{"formula": "LuAsTe", "sg": "Pnma", "xc": "DFT-r2SCAN", "magnetic moment [μB per atom]": 0.00}
{"formula": "YRhIrSi2", "sg": "P4/nmm", "xc": "DFT-r2SCAN", "formation energy [eV per atom]": -1.18}
{"formula": "EuGd3C2Cl3", "sg": "P21/m", "xc": "DFT-PBE", "largest atomic moment [μB]": 6.91, "magnetisation [T]": 1.56, "size of the spin polarisation at Fermi level [%]": 100, "lead of parallel spins over the best other order [meV per magnetic atom]": 1}
{"formula": "SrFe(SO4)2", "sg": "C2/m", "xc": "r²SCAN+U", "largest atomic moment [μB]": 3.45, "magnetisation [T]": 0.00, "lead of parallel spins over the best other order [meV per magnetic atom]": -1}